First-principles data

[r2SCAN+rVV10] a free-standing (011) film of 8 cation layers cut from polar orthorhombic (Pca21) HfO2, polar axis c, with 1 H2O taken up on each face per 37 Å² cell (remark: not checked against measurements; includes the effect of the field from its faces' net charge): slab energy in excess of the bulk crystal and free H2O at 0 K, divided by the total area of both surfaces = 1.238 J m-2, relative energy ΔE taking the bulk m-phase (P21/c) and isolated H2O at 0 K as zero = 403.4 meV per cation
[r2SCAN+rVV10] free-standing (101) slab of polar orthorhombic (Pca21) ZrO2 with 8 cation layers, polar axis along c, 1 H2O adsorbed on each surface per 37 Å² cell (remark: not checked against measurements; includes the effect of the field from its faces' net charge; it may have no barrier to the lower form; only metastable): slab energy in excess of the bulk crystal and free H2O at 0 K, divided by the total area of both surfaces = 1.274 J m-2, relative energy ΔE taking the bulk m-phase (P21/c) and isolated H2O at 0 K as zero = 403.3 meV per cation, excess energy over the most stable geometry identified for the same slab = 72 meV per cation
[LDA on r2SCAN+rVV10 geometries] free-standing (-101) slab of monoclinic (P21/c) Hf0.5Zr0.5O2 with 3 cation layers, bare, with alternating planes of hafnium and zirconium (remark: not checked against measurements; the film left that phase as it relaxed, and what it became depends on the search): slab energy in excess of the bulk crystal divided by the total area of both surfaces = 1.447 J m-2, excess energy over the monoclinic bulk crystal (space group P21/c) = 1055.0 meV per cation, abs(E_vac(top face) − E_vac(bottom face)) = 0.00 eV